First-principles data

| Crystal | Theory | Remark | Migration barrier on the upper terrace, by hopping [eV] | Diffusion barrier for hopping along the lower step edge [eV] | Activation energy for hopping down over the step edge, starting at the upper edge [eV] | ΔEES for the hopping mechanism, ETS(descent) − ETS(terrace) [eV] |
|---|---|---|---|---|---|---|
| isolated Al adatom on Os(0001) at an A step (square microfacet) | RPBE | the same calculation in r2SCAN+rVV10 missed its lab check on barriers | 0.179 | 0.778 | 0.107 | 0.025 |